marcasite LiO2 in Pnnm, (001) surface, ending in LiO2 over LiO2 by r²SCAN → outer atoms move out from slab middle (O) -0.03 Å, outer atoms move out from slab middle (Li) -0.25 Å
(1 0 0) orthorhombic Sr₄CN₄ surface in Pnma, outermost layer Sr, subsurface N, N and Sr by r²SCAN (remark: The ionisation energy lies outside the usual range, so it may be wrong) → outer atoms move out from slab middle (Sr) -0.39 Å